Computed values

Mg₄ScSe₅ (100) [I4/mmm, no. 139], 7.7 Å film / GGA-PBEsol / surface energy 0.82 J/m2
Co₃Zn (112̄0) [P6̄m2, no. 187], 7.5 Å film / GGA-PBEsol / surface energy 2.40 J/m2
SrTl₃ (111) [Pm3̄m, no. 221], 8.4 Å film / HSE (remark: doubtful: it includes the strain energy of another functional's geometry) / surface energy 0.42 J/m2
Ta2Nb9 [C2/m], (001) surface, 18.6 Å film / vdW-DF2 (remark: doubtful: it includes the strain energy of another functional's geometry) / surface energy 2.17 J/m2
AuAg₅ (110) [P4/mmm, no. 123], 8.2 Å film / HISS (remark: doubtful: it includes the strain energy of another functional's geometry) / surface energy 0.89 J/m2
LaIrO₄ (001) [P2₁/c, no. 14], 7.4 Å film / r2SCAN+rVV10 / surface energy 1.24 J/m2
PbSnS₂ (101̄0) [P3̄m1, no. 164], 11.9 Å film / r²SCAN (remark: doubtful: the cells may differ in a second way, such as a distortion that only some of them made, so their differences needn't come from the stated change) / surface energy 0.20 J/m2
TiAu₄ (101) [I4/m, no. 87], 6.7 Å film / HSE (remark: doubtful: it includes the strain energy of another functional's geometry) / surface energy 1.55 J/m2